Calculated properties

formula; system; functional; remark; result
C on O's site near the interface of amorphous Al2O3 on β-Ga2O3(-201); site 3.4 Å deep in the β-Ga2O3 layer from interface 1; hybrid DFT (HSE06); "one site in one model; a metastable level; includes a wider rearrangement of the stack; an unsure charge correction; this method missed its lab check"; (+3/+2) charge-state transition level above the valence-band edge of β-Ga2O3 2.61 eV
a Ga vacancy with added H near the interface of amorphous SiO2 on β-Ga2O3(-201); 2.5 Å into the β-Ga2O3 from interface 1; TASK; "one site in one model; a metastable level in HSE06; the same calculation in HSE06 missed its lab check"; (-1/-2) charge-state transition level above the valence-band edge of β-Ga2O3 1.17 eV